First-principles data

Crystal; System; Method; Remark; Result
otherwise H-covered Si(001)-2×1; band of the scissor of SiH2 bonded to Cl and Ge (one mode per cell) at the reacting site after the step SiH2Cl2(g) → SiH2Cl* + Cl* (at neighbouring atoms of two dimers in one row (bare Ge and bare Ge)), 2.4 nm² cell; DFT-PBEsol; "not checked against measurements; the product may have lower forms; rough, from few k-points"; I_IR per cell (in-plane, x + y) 130 km/mol
α-cristobalite SiO₂(101) slab bearing 4.9 single silanols (≡Si-OH) per square nanometer of surface; "band of the O-H stretch of hydrogen-bonded OH bonded to Si (the higher in wavenumber of 2 such; one mode per cell) at the reacting site after the step O-SiH3* + H2O → O-SiH2(OH)* + H2 (earlier: SiH3(NiPr2) binds at O-H and loses NiPr2 as HNiPr2), 1.6 nm² cell"; DFT-PBEsol; "not checked against measurements; the product may have lower forms"; infrared intensity I_⊥ (per cell, field perpendicular to the surface plane) 98 km/mol